First-principles data

Crystal	Symmetry	Case	Method	Remark	Result
gas-phase abstraction Rh(acac)(cod) + H → Rh(cyclo[CH2CH2CHCHCH2CHCHCH])(acac) + H2	-	acac: acetylacetonate, cod: 1,5-cyclooctadiene	transition-state theory with Eckart tunneling on ωB97M-V//ωB97X-D3(BJ)	not checked against measurements	log₁₀ of the rate coefficient in cm³ molecule⁻¹ s⁻¹ at 100 °C in the high-pressure limit -12.9; log₁₀ of the rate coefficient in cm³ molecule⁻¹ s⁻¹ at 200 °C in the high-pressure limit -12.4; log₁₀ of the rate coefficient in cm³ molecule⁻¹ s⁻¹ at 300 °C in the high-pressure limit -12.1; log₁₀ of the rate coefficient in cm³ molecule⁻¹ s⁻¹ at 400 °C in the high-pressure limit -11.8
diamond-cubic germanium	-	Te on a lattice site, optimal growth conditions for doping, Te at -0.13 eV and Ge at 0 eV on a chemical-potential scale where the pure elements are 0	r2SCAN with HSE06 band edges	an unsure finite-size correction; the defect may not keep this charge in a larger cell; not checked against measurements	E_f(q = -1, E_F = E_VBM) 3.63 eV
the gas-phase dissociative electron attachment e⁻ + TiCp(OH)3 → TiCp(OH)2 + OH⁻	-	-	ωB97M-V//ωB97X-D3(BJ)	not checked against measurements	0 K thermochemical threshold energy 2.13 eV
Al3Nb	I4/mmm	off-center F on Al's site, the 2b Al site, D022 structure	DFT (PBEsol)	not checked against measurements	formation energy above that of the most favorable F site, at the Al-rich extreme where the formation energy of a native defect falls to zero 3.51 eV; formation energy above that of the most favorable F site, at the Nb-rich extreme where the formation energy of a native defect falls to zero 0.01 eV; defect formation energy relative to the lowest-energy F site, with chemical potentials halfway between their extremes 1.46 eV
tungsten impurity at the CSL Σ7 (213̄0)[0001] symmetric tilt boundary in close-packed hexagonal ruthenium	-	area per solute atom of 0.61 nm²	DFT (PBEsol)	only its sign in r2SCAN was checked against measurements; the host has moments that may be an artifact	Rice-Wang change in cleavage work per impurity atom (negative when embrittling), impurity left in place on cleavage 0.37 eV
SiH₂OH/RuSi(110) (CsCl-type, Ru/Si-terminated)	-	-	rev-vdW-DF2	-	q_Bader(ads) 0.18 e; work-function difference between the surface with and without the adsorbate, one adsorbate per 0.97 nm² 0.16 eV; harmonic ν_max of the adsorbate 3667 cm⁻¹
ZrF₄(1̄11) in the β phase	-	ligand transfer F* + SiCl4 → Cl* + SiFCl3, which hands Cl to a top Zr atom (originally bonded to 6 F), simulation cell with a 1.80 nm² cross-section parallel to the surface	r2SCAN+rVV10	this method missed its lab check on barriers	forward activation barrier starting from the adsorbed reactant 0.97 eV; ΔE_TS (relative to the separated reactants) 0.42 eV; energy barrier of the back reaction from the adsorbed products 1.10 eV; overall activation energy with desorption included, taken as the largest climb from any state to a later one 0.97 eV
beta1-Cu₃Al	Fm3̄m, cubic	-	r2SCAN with spin–orbit coupling	not checked against measurements; the lattice has imaginary phonons at 295 K in one or more functionals	G/A (ballistic) across (001) 1.03 ×10¹⁵ S/m²; G/A (ballistic) across (110) 1.02 ×10¹⁵ S/m²; G/A (ballistic) across (111) 1.08 ×10¹⁵ S/m²; average Sharvin conductance per unit area over all plane orientations 1.05 ×10¹⁵ S/m²
non-crystalline SiO₂ carrying 4.1 OH per nm² of surface	-	surface O atom (bonded to 2 Si, and to Al of the adsorbate; 2.8 Å below the adsorbate-free surface's top heavy atom) beside the adsorbed product of the step O-H* + (O)2AlCl* → (O)3Al* + HCl (earlier: AlCl3 monomer binds at O-H and loses Cl as HCl, then the grafted group loses Cl as HCl to another O-H), adsorbed at a surface density of 0.69 × 10¹⁴ per cm²	r2SCAN on r2SCAN+rVV10 geometries	one small patch, and a learned potential made the glass; the surface is metastable, as it has a lower form; the product may have lower forms	Q_Bader of O (ground state) -1.66 e; Bader charge of O with the core hole (hole charge included) -0.95 e
an intermediate of the gas-phase ligand exchange HfI4 + Al(CH3)3 → Hf(CH3)I3 + Al(CH3)2I	-	singlet, with both the old and the new bonds	PW6B95-D3(BJ)//ωB97X-D3(BJ)	not checked against measurements	enthalpy at 298 K with respect to the infinitely separated reactants -78.0 kJ mol⁻¹
180-degree domain wall lying in (110) in ferroelectric Pca21 Hf₀.₅Zr₀.₅O₂	-	with the tetragonal pattern reversed and the polar layers shifted by half a cell, cations ordered in planes that alternate along c	LDA on r2SCAN+rVV10 geometries	not checked against measurements; the cell's two walls differ	σ_DW 742.1 mJ/m²; coherent domain-wall motion barrier per step, with O kept in its cation tetrahedron 156.3 mJ/m²
organosilicate glass (SiCOH) with two methyl groups to three Si (modelled as Si27C18O45H54)	-	one Cl2 molecule, at one cell's bottleneck, centred 1.84 Å from the nearest atom of the undisturbed glass, closest contact Cl to H 2.53 Å	r2SCAN+rVV10	not checked against measurements; the glass is a bond-switching model; for the intact gas, which may also react with the glass; a lower path may be missing	permeation energy barrier ΔE_perm (top of the easiest pathway through the glass, with the free gas as zero) 0.33 eV; bottleneck energy of the easiest diffusion path through the glass, relative to the most stable site 0.78 eV; zero-point energy (ZPE) correction to the energy barrier for permeation 0.03 eV
the gas-phase reaction YCp2F → YCp2 + F	-	-	ωB97M(2)//PBE0-D3(BJ)	not checked against measurements	bond dissociation enthalpy at 298 K 653.9 kJ mol⁻¹
ferroelectric orthorhombic hafnium(IV) oxide	-	Ta at an interstitial site	DD-RSH-CAM	-	closest tantalum–oxygen distance, charge state +5 1.89 Å; closest tantalum–oxygen distance, charge state +4 1.92 Å; closest tantalum–oxygen distance, charge state +3 1.97 Å; closest tantalum–oxygen distance, charge state +2 2.03 Å; closest tantalum–oxygen distance, charge state +1 2.09 Å; closest tantalum–oxygen distance, charge state -1 2.13 Å
the gas-phase dissociative electron attachment e⁻ + MoO2S → MoO2 + S⁻	-	-	r2SCAN-D4//ωB97X-D3(BJ)	not checked against measurements	0 K thermochemical threshold energy 2.25 eV
tetragonal (P42/nmc) HfO2 with N on 3.12% of the anion sites and F on 3.12% of the anion sites	-	fully relaxed Hf₃₂O₆₀N₂F₂ supercell	hybrid DFT (HSE06)	not checked against measurements; the tetragonal cell is distorted, and is tetragonal only on average	shortest pseudocubic lattice parameter 5.071 Å; second-longest pseudocubic lattice parameter 5.100 Å; largest of the three pseudocubic cell lengths 5.206 Å